r²SCAN on HSE06 geometries run on alpha-quartz SiO₂, Cu_{Si} defect, charge +1, spin 2, about C2 symmetry, nucleus: O with 1 Si at 1.69 Å and 1 Cu at 1.98 Å, 1.98 Å from the atom with the most spin, mean of 2 alike (remark: a lower, rearranged state exists) finished: ¹⁷O NQCC = -11.7 MHz, Voronoi spin population of the atom = 0.846 electrons
r²SCAN on HSE06 geometries run on monoclinic HfO₂, Au_{Hf} defect, charge +2, spin 1/2, about C1 symmetry, nucleus: O with 3 Hf at 2.06 to 2.11 Å, 2.59 Å from the atom with the most spin finished: ¹⁷O NQCC = -1.31 MHz, Voronoi spin population of the atom = 0.123 electrons
r²SCAN on HSE06 geometries run on θ-Al₂O₃, V_{O} defect, charge +1, spin 1/2, on the O site with 3 Al at a mean 1.83 Å, about Cs symmetry, nucleus: O with 3 Al at 1.74 to 1.89 Å, 1.74 Å from the atom with the most spin, mean of 2 alike (remark: this charge is never the stable one) finished: ¹⁷O NQCC = 3.85 MHz, Voronoi spin population of the atom = 0.039 electrons
r²SCAN on HSE06 geometries run on wurtzite ZnO, V_{O}–V_{Zn} pair, charge +1, spin 1/2, about C1 symmetry, nucleus: O with 3 Zn at 1.88 to 1.90 Å, 3.48 Å from the atom with the most spin finished: ¹⁷O NQCC = 3.38 MHz, Voronoi spin population of the atom = 0.043 electrons
r²SCAN on HSE06 geometries run on anatase TiO₂ [I4₁/amd], Cu_{Ti} defect, charge -1, spin 1, about D2d symmetry, nucleus: O with 2 Ti at 1.88 to 1.94 Å and 1 Cu at 1.96 Å, 1.96 Å from the atom with the most spin, mean of 4 alike finished: ¹⁷O NQCC = -3.40 MHz, Voronoi spin population of the atom = 0.123 electrons
r²SCAN on HSE06 geometries run on monoclinic InGaZnO₄ [P2/m], technetium substituting for gallium, Ga and Zn ordered in rows, charge +3, spin 1/2, about Cs symmetry, nucleus: O with 1 Tc at 1.78 Å and 2 Zn at 2.12 Å, 1.78 Å from the atom with the most spin finished: ¹⁷O NQCC = 5.87 MHz, Voronoi spin population of the atom = 0.133 electrons
r²SCAN on HSE06 geometries run on bixbyite In₂O₃ [Ia3̄], Ti_{In}–Oᵢ pair, charge 0, spin 1/2, on the In site with 6 O at a mean 2.19 Å, about C1 symmetry, nucleus: O with 1 Ti at 1.85 Å, 1 O at 2.04 Å and 1 In at 2.15 Å, part of the defect and with the most spin (remark: this charge is never the stable one) finished: ¹⁷O NQCC = -6.90 MHz, Voronoi spin population of the atom = 0.518 electrons
r²SCAN on HSE06 geometries run on tetragonal Hf1 O4 Si1 [I4₁/amd], V_{O}–V_{O} pair, charge -3, spin 1/2, about C1 symmetry, nucleus: O with 1 Si at 1.62 Å and 2 Hf at 2.17 to 2.36 Å, 3.7 Å from the atom with the most spin (remark: the sign means little, as η is near 1) finished: ¹⁷O NQCC = 2.55 MHz